At the rev-vdW-DF2 level, Mn single atom on pristine 1H-phase NbS2 monolayer, free-standing (where it lands, in a periodic sheet of 48 atoms) shows a work function (on the atom's side) of 5.74 eV.

According to PBEsol on rescaled r²SCAN geometries, an added hydrogen atom in amorphous W2N (in one cell, at the highest saddle of the easiest endless path, with nearby atoms W 1.88, W 1.91, W 2.01, W 2.36 Å away, without zero-point energy) (remark: not checked against measurements; for H in metallic glasses such barriers are mostly above the measured ones; a learned potential made the glass) has an activation energy of permeation (per atom, from H2 gas) of 0.40 eV.

At the r²SCAN with HSE06 band edges level, Au_Si in ZrSiO4 (zirconium orthosilicate) in I41/amd, No. 141 (in the growth that favours it most, with chemical potentials relative to the elements of 0 eV for Au and -7.11 eV for Si) (remark: not converged with the cell's size; not checked against measurements) shows a formation energy with Fermi level at valence band top (charge +1) of 4.38 eV, a formation energy with Fermi level at valence band top (charge 0) of 5.73 eV, a formation energy with Fermi level at valence band top (charge -1) of 7.91 eV, a formation energy with Fermi level at valence band top (charge -2) of 11.41 eV, a formation energy with Fermi level at valence band top (charge -3) of 15.46 eV and a formation energy with Fermi level in mid gap of 4.68 eV.

According to PBE0-D3(BJ)//ωB97X-D3(BJ), gaseous Mo(Me-amd)⁻ (septet, anion of: (N,N'-dimethylacetamidinato)molybdenum) (remark: the triplet is spin-contaminated, so the true gap may differ much; a ground state's spin is unsure) has an electronic energy of the triplet relative to the septet of 0.69 eV.

At the RPBE level, Sn at the Σ5 (210)[001] symmetric tilt grain boundary in fcc Ir (one solute atom per 0.83 nm²) (remark: the same calculation in r2SCAN missed its lab check) shows a segregation energy from a substitutional site in bulk Ir (negative if bound) (most stable site) of -1.03 eV.

According to r2SCAN, an O atom (bonded to 3 In; 3.30 Å from the defect) at interstitial H (charge +1; as a hydroxyl; nearest metals Ga at 2.5 Å, Ga at 2.5 Å, In at 2.7 Å, In at 2.7 Å and In at 3.0 Å) in a-InGaZnO4 obtained at a quenching rate of 3 K ps⁻¹ (remark: not checked against measurements; a learned potential made the glass; without the cell's charged background, about 0.2 eV higher per unit of positive charge; with the core hole its sign may differ) has an initial-state O 1s binding-energy shift (relative to its element's mean in the defect-free film) of -0.56 eV and an initial-state O 1s binding-energy shift (relative to the same atom without the defect) of 0.15 eV.

At the r²SCAN+rVV10 level, a freestanding (110)-oriented monoclinic HfO2 (P21/c) thin film with a thickness of 8 cation layers (with 1 H2O taken up on each face per 38 Å² cell) (remark: not checked against measurements; sensitive to the arrangement of H; the k-mesh can miss a band edge) shows an electron affinity (from the bulk band edge, mean of both faces) of 2.37 eV.

At the LAK on r²SCAN geometries level, Cd-doped GaN (P63mc, 6.25% of Ga sites substituted, 2.7×10²¹ cm⁻³) (periodic array of neutral dopants, at the undoped r2SCAN lattice, no spin-orbit coupling) (remark: not checked against measurements; its carriers are neither clearly free nor bound) shows a shift of the conduction band edge on doping (aligned at the host's cores) of 0.015 eV, a spectral weight kept by the conduction band edge of 99 %, a share of the conduction band edge on Cd of 3.3 % and a spin splitting of the conduction band edge (minority minus majority) of 0.048 eV.

At the ωB97M-V//r²SCAN+rVV10 level, the reaction O-H* + HfCp2Cl2 → O-Hf(C5H5)2Cl* + HCl (HfCp2Cl2 = dichlorobis(cyclopentadienyl)hafnium) on β-Si3N4(0001) with 6.0 OH and 6.0 NH per nm² (1.50 nm² cell) (remark: not checked against measurements; the slab has a lower form) shows a reaction energy (from the separated reactants to the adsorbed products) of -0.36 eV, a reaction energy (from the separated reactants to the separated products) of -0.04 eV, a reaction energy (from the separated reactants to the separated products, with the surface annealed) of -0.49 eV and a desorption energy of the gaseous product of 0.32 eV.

At the scalar-relativistic Hartree-Fock level, an isolated system of one neutral iron atom and one neutral iodine atom (lowest electronic state found, relative to the separate atoms) (remark: not checked against measurements) shows an interaction energy (1.3 Å apart) of 49.92 eV, an interaction energy (1.4 Å apart) of 33.26 eV, an interaction energy (1.5 Å apart) of 22.25 eV, an interaction energy (1.6 Å apart) of 14.85 eV, an interaction energy (1.8 Å apart) of 5.921 eV and an interaction energy (2 Å apart) of 1.340 eV.

According to PBE0-D3(BJ)//ωB97X-D3(BJ), gaseous WOF2 (name: difluorooxotungsten) has an electronic energy of the triplet relative to the singlet of 0.10 eV.

At the r2SCAN level, a Ga atom (bonded to 5 O; to 4 O without the defect; 2.86 Å from the defect) at an O vacancy (charge 0; the missing O was bonded to 1 In and 2 Ga; nearest metals In at 1.6 Å, Ga at 1.7 Å, Ga at 2.9 Å, In at 3.1 Å and Zn at 3.4 Å) in amorphous oxide with a metal composition of In:Ga:Zn = 1:2:1 (remark: not checked against measurements; a learned potential made the glass; includes a lasting rearrangement of the glass; with the core hole its sign may differ) shows an initial-state Ga 1s binding-energy shift (relative to its element's mean in the defect-free film) of 0.45 eV and an initial-state Ga 1s binding-energy shift (relative to the same atom without the defect) of 0.14 eV.